First-principles data

MgZn₃O₄ (space group #156), -2.25% biaxial strain in the (10-10) plane by rigid-ion Morse (force field) → energy relative to the unstrained cell 5.176 meV/atom, mean in-plane stress, positive in tension -3.062 GPa
W₃MoS₇Te, isolated sheet, -2.4% biaxial strain in its plane by r2SCAN → energy relative to the unstrained cell 20.00 meV/atom, mean in-plane stress, positive in tension -4.574 N/m
FeCo₇ (space group #187), +1.6% biaxial strain in the (0001) plane by MEAM (force field) → energy relative to the unstrained cell 6.484 meV/atom, mean in-plane stress, positive in tension 5.614 GPa
HfCo₆Ge₆ (space group #191), -1% uniaxial strain along [11-20] by PET-OMat-S (machine-learned potential) → energy relative to the unstrained cell 0.998 meV/atom, uniaxial stress, positive in tension -2.473 GPa
CdZnGa₄O₈ (space group #216), -1.2% uniaxial strain along [110] by GFN1-xTB (tight binding) → energy relative to the unstrained cell 0.498 meV/atom, uniaxial stress, positive in tension -1.124 GPa
Cu₂PdSn (space group #11), +0.5% biaxial strain in the (001) plane by PET-OMAD-S (machine-learned potential) → energy relative to the unstrained cell 0.340 meV/atom, mean in-plane stress, positive in tension 0.764 GPa
La₂ScAlO₆ (space group #148), +1% uniaxial strain along [1-100] by PBE → energy relative to the unstrained cell 0.177 meV/atom, uniaxial stress, positive in tension 2.194 GPa
BaSrTi₂O₆ (space group #123), -2.4% uniaxial strain along [110], other dimensions held by CHGNet 0.3.0 (machine-learned potential) → energy relative to the unstrained cell 6.674 meV/atom, uniaxial stress, positive in tension -7.135 GPa